DFT results

We ran DFT-PBEsol on PbSi2Ge (Cm) and found that its isotropic shear modulus μ (Hill approximation) is 30.58 GPa, its E_VRH is 78.22 GPa, its highest phonon frequency at q = 0 for the cell used in the calculation is 442.7 1/cm, its energy of mixing ΔE_mix (reference states: PbSi3 and PbGe3, both in space group C2/m) is 9.058 meV atom⁻¹, its polycrystalline Poisson's ratio ν (Hill average) is 0.279 and its speed of sound (longitudinal, polycrystalline) is 4.227 km/s. We ran hybrid DFT (HSE06) on MgSb4O8 (P-1, #2) (on the lattice of MgBi4O8) and found that its lowest optical phonon frequency at Γ (imaginary shown as negative) is -189.1 1/cm. When Ga2BiSbS4 (P2, #3) is calculated with DFT (LDA), the DOS within ~0.4 eV of E_F is 0.126 states/eV per atom and the highest phonon frequency at q = 0 for the cell used in the calculation is 356.1 1/cm. When CuInZrSe3 (P2_1/m, #11) is calculated with DFT (r2SCAN), the atomic volume is 25 Å³/atom.